Within r²SCAN+rVV10, NbSe$_{2}$Br$_{2}$ in P$\bar{1}$, No. 2 is found to have an elastic constant (C11) of 71.0 GPa, an elastic constant (C12) of 34.4 GPa, an elastic constant (C13) of 7.9 GPa, an elastic constant (C22) of 89.1 GPa, an elastic constant (C23) of 9.6 GPa and an elastic constant (C33) of 28.2 GPa.
Within HSE06, C$_{8}$H$_{7}$KO$_{2}$S in P2$_{1}$/c, No. 14 is found to have a theoretical band gap of 4.31 eV.
Within r²SCAN+rVV10, BaCuSb in P-6m2 is found to have a field gradient Vzz (Ba) of -6.93 ×10²¹ V/m², a field gradient's asymmetry (Ba) of 0.00, a quadrupole coupling size (Ba) of 39.6 MHz, a highest NQR line (Ba) of 19.8 MHz, a field gradient Vzz (Cu) of 9.70 ×10²¹ V/m² and a field gradient's asymmetry (Cu) of 0.00.
Rb$_{2}$SrNpO$_{4}$ in P2/m, No. 10 was studied in r²SCAN+U, where its electrons per atom (filled shells, O 2p) equals 5.0 and its band centre from the valence band top (filled shells, O 2p) equals -2.72 eV.
Within r2SCAN, Ni$_{2}$Ga in P6$_{3}$/mmc, No. 194 is found to have a mean Bader basin volume (Ni) of 11.5 Å³ and a mean Bader basin volume (Ga) of 11.4 Å³.
Within r²SCAN+U shifted to the HSE06 gap, TlCdCrF$_{6}$ in Imma, No. 74 is found to have an onset of direct absorption at 1 per μm of 5.70 eV, a theoretical onset above band gap of 0.60 eV, an onset of direct absorption at 10 per μm of 6.82 eV, a direct absorption at 589 nm of 0.00 per μm and an efficiency of an ideal solar cell 0.5 μm thick by direct absorption of 0.0 %.
Cs$_{2}$Nd$_{2}$PaSe$_{6}$ in C2/m, No. 12 was studied in r²SCAN+rVV10 shifted to the HSE06 gap (remark: 4f levels left out), where its theoretical onset above band gap equals 0.06 eV, its onset of direct absorption at 10 per μm equals 4.24 eV, its direct absorption at 589 nm equals 1.5 per μm and its efficiency of an ideal solar cell 0.5 μm thick by direct absorption equals 15.6 %.
Y6ScIn2 in C2/m was studied in r2SCAN, where its electrons per atom (filled shells, In 5p) equals 2.5 and its band centre from the Fermi level (filled shells, In 5p) equals -1.87 eV.
Within r2SCAN, Nb$_{4}$W$_{3}$ in Cm, No. 8 is found to have a permittivity at 633 nm (ε1) of -3.2 and a permittivity at 633 nm (ε2) of 24.
Within r2SCAN, MnNbRhSe4 in Cm is found to have an energy of formation of -0.77 eV per atom.
GdCu4Tl in F-43m was studied in HSE06, where its theoretical least direct gap equals 0.15 eV.
Ag$_{3}$Fe$_{2}$Br$_{8}$ in C2/m, No. 12 was studied in HSE06, where its sizes of the largest moments within atomic spheres (Fe) equals 3.94 μB and its sizes of the largest moments within atomic spheres (Br) equals 0.13 μB.
AgPdInO$_{4}$ in Imma, No. 74 was studied in r2SCAN, where its gap slope with pressure equals 6.5 meV/GPa, its theoretical gap slope with log volume equals -0.87 eV, its theoretical least direct gap slope with log volume equals -0.72 eV and its hydrostatic bulk modulus equals 135 GPa.
Ag$_{3}$Bi$_{3}$SnS$_{8}$ in R$\bar{3}$m, No. 166 was studied in r2SCAN, where its gap slope with pressure equals -80.6 meV/GPa, its theoretical gap slope with log volume equals 4.71 eV, its theoretical least direct gap slope with log volume equals 3.38 eV and its hydrostatic bulk modulus equals 58.4 GPa.
NH4AgBr3 in P-4m2 was studied in r2SCAN, where its electrons per atom (filled shells, Ag 4d) equals 9.6, its band centre from the Fermi level (filled shells, Ag 4d) equals -3.75 eV, its electrons per atom (filled shells, N 2p) equals 4.2, its band centre from the Fermi level (filled shells, N 2p) equals -8.90 eV, its electrons per atom (filled shells, H 1s) equals 0.4 and its band centre from the Fermi level (filled shells, H 1s) equals -8.90 eV.
CsPa2O6 in Fd-3m was studied in r2SCAN, where its states at the Fermi level equals 0.58 per eV per atom.
Ca$_{2}$Pt$_{3}$Zn in R$\bar{3}$m, No. 166 was studied in r2SCAN (remark: metallic, and in good metals electrons carry most of the heat), where its electronic thermal conductivity by Wiedemann Franz at 300 K equals 49 W/(m K), its bulk over shear modulus equals 2.34, its longitudinal sound speed equals 4.20 km/s, its transverse sound speed equals 2.19 km/s, its mean sound speed equals 2.45 km/s, its Debye temperature equals 276 K and its minimum lattice thermal conductivity equals 0.69 W/(m K).
Within r2SCAN, CaCd$_{2}$As$_{2}$ in P$\bar{3}$m1, No. 164 is found to have a field gradient Vzz (Ca) of 0.40 ×10²¹ V/m², a field gradient's asymmetry (Ca) of 0.00, a quadrupole coupling size (Ca) of 0.391 MHz, a highest NQR line (Ca) of 0.084 MHz, a field gradient Vzz (Cd) of 2.13 ×10²¹ V/m² and a field gradient's asymmetry (Cd) of 0.00.
Y$_{3}$Ni in Pnma, No. 62 was studied in r2SCAN, where its field gradient Vzz (Ni) equals 7.02 ×10²¹ V/m², its field gradient's asymmetry (Ni) equals 0.55, its quadrupole coupling size (Ni) equals 27.5 MHz and its highest NQR line (Ni) equals 14.4 MHz.
ScRuGa in Imma, No. 74 was studied in r2SCAN, where its bulk modulus equals 147 GPa.
Bi7Sb3 in R3m was studied in r²SCAN+rVV10, where its mean Bader basin volume (Bi) equals 34.3 Å³ and its mean Bader basin volume (Sb) equals 33.9 Å³.
Within r²SCAN+U+rVV10, Fr$_{4}$MnSb$_{2}$Cl$_{12}$ in R$\bar{3}$m, No. 166 is found to have an electron density of states mass of 1.3 m_e, an effective density of conduction states at 300 K of 3.8e+19 per cm³, a distance to the next conduction band of its spin of 0.18 eV, a hole mass of 1.5 m_e, a hole density of states mass of 2.8 m_e and an effective density of valence states at 300 K of 1.2e+20 per cm³.
C$_{26}$H$_{20}$N$_{2}$O$_{2}$S$_{4}$ in P$\bar{1}$, No. 2 was studied in r²SCAN+rVV10, where its energy above hull equals 166 meV/atom, its cohesive energy equals 5.17 eV/atom and its density equals 1.58 g/cm³.
Within r2SCAN, SrMgIrZn2 in P4/mmm is found to have a reflectance (450 nm) of 35 %, a reflectance (550 nm) of 31 %, a reflectance (633 nm) of 28 % and a reflectance (650 nm) of 28 %.
GaCrTe3 in Pnma was studied in r²SCAN+rVV10, where its mean electron mass equals 1.00 electron masses.
BaS$_{3}$ in Aea2, No. 41 was studied in r²SCAN+rVV10, where its elastic constant (C11) equals 46.6 GPa, its elastic constant (C12) equals 29.7 GPa, its elastic constant (C13) equals 15.7 GPa, its elastic constant (C22) equals 57.8 GPa, its elastic constant (C23) equals 26.8 GPa and its elastic constant (C33) equals 46.1 GPa.
Zn12InGa7 in R-3m was studied in r2SCAN, where its interband ε2 (3 eV) equals 6.9 and its interband ε2 (5 eV) equals 1.4.
Na$_{4}$RuN$_{3}$ in Cc, No. 9 was studied in r2SCAN, where its mean Bader basin volume (Na) equals 9.6 Å³, its mean Bader basin volume (Ru) equals 23.9 Å³ and its mean Bader basin volume (N) equals 21.8 Å³.
Within r2SCAN, Sc2ZrCo2 in C2/c is found to have a field gradient Vzz (Sc) of 2.27 ×10²¹ V/m², a field gradient's asymmetry (Sc) of 0.85, a quadrupole coupling size (Sc) of 12.0 MHz, a highest NQR line (Sc) of 2.38 MHz, a field gradient Vzz (Zr) of -7.71 ×10²¹ V/m² and a field gradient's asymmetry (Zr) of 0.72.
Within r²SCAN+rVV10, Ca$_{3}$GaAs$_{3}$ in Cmce, No. 64 is found to have an electron mass (along b) of 0.41 m_e, an electron mass (along c) of 0.42 m_e and an electron mass (along a) of 0.73 m_e.
CaLaIrO6 in P-31c was studied in r2SCAN, where its bulk modulus equals 110 GPa.
MnRh$_{3}$Al$_{2}$ in P$\bar{3}$m1, No. 164 was studied in r2SCAN, where its log moment slope with log volume equals 0.34 and its hydrostatic bulk modulus equals 202 GPa.